Simulation summary

Q: What does PBEsol with a finer k-mesh on r2SCAN+rVV10 geometries give for a slab of Pca2_1 Hf0.5Zr0.5O2(001) in contact on both sides with the Si face of short-circuited CoSi2(001) electrodes (8 cation planes thick, ordered alloy, fluorite-type CoSi2 strained to fit the film, abrupt single-domain model, polarization counted from cubic fluorite, with 1/2 O removed and 1/2 F added for each outermost cation at its top interface, polarized toward the top interface) (remark: not checked against measurements; the electrode is strained by up to 5.1%; includes any change in the interface's reconstruction)?
A: The energy change from the stoichiometric interface (relative to O2 and F2 at 0 K, uncorrected) is 0.41 eV per O replaced.

Q: What does PBEsol on r2SCAN+rVV10 geometries give for a short-circuited Ru(0001)/HfO2(111)/Ru(0001) capacitor with a polar Pca2_1 film (6 cation planes thick, hcp Ru strained to fit the film, abrupt single-domain model, polarization counted from cubic fluorite, with 1/2 O removed and 1/2 F added for each outermost cation at its top interface, polarized toward the top interface) (remark: not checked against measurements; includes any change in the interface's reconstruction)?
A: The energy change from the stoichiometric interface (relative to O2 and F2 at 0 K, uncorrected) is -0.04 eV per O replaced.